Simulation summary

r²SCAN + spin-orbit coupling predicts that SrSiO3 (Pna21, orthorhombic) has an E_g (r2SCAN+SOC) of 4.97 eV.

r²SCAN + spin-orbit coupling gives C15H18N2O4S (P-1, triclinic) an E_g (r2SCAN+SOC) of 3.02 eV.

When ZnTiO3 (R-3) is measured, the band gap is 3.1 eV. r²SCAN + spin-orbit coupling gives ZnTiO3 (P-1, triclinic) an E_g (r2SCAN+SOC) of 3.64 eV.

r²SCAN + spin-orbit coupling predicts that C10H8ClN3O4 (P21, monoclinic) has an E_g (r2SCAN+SOC) of 2.61 eV.

r²SCAN + spin-orbit coupling predicts that LiTa3Rh4Sb4 (I-42m) has an E_g (r2SCAN+SOC) of 0.79 eV.

r²SCAN + spin-orbit coupling gives Rb2CaYbSb2 (P-4m2, tetragonal) an E_g (r2SCAN+SOC) of 0.00 eV.

In the lab, Y4GaSbS9 (orthorhombic) shows a band gap of 2.06 eV. r²SCAN + spin-orbit coupling predicts that Y4GaSbS9 (Aea2) has an E_g (r2SCAN+SOC) of 2.56 eV.

r²SCAN + spin-orbit coupling predicts that RbTlAu2I4 (I222, orthorhombic) has an E_g (r2SCAN+SOC) of 2.25 eV.